{"compound": "amorphous Al₂O₃ surface with an OH density of 7.2 nm⁻²", "system": "reaction [C6H6N]* + MoO2Cl2 → Cl* + [C6H6N]MoO2Cl at a full inhibitor layer of aniline (bound by aniline + OH* → C6H6N* + H2O; 4.5 per nm²), 1.11 nm² cell", "method": "r2SCAN+rVV10", "remark": "not checked against measurements; from a constrained structure, not a true saddle; one patch of a glass that a learned potential made; the constraint may raise the top; the slab has a lower form", "E_TS − E(separated reactants) [eV]": 0.98, "activation energy from the adsorbed state [eV]": 1.29}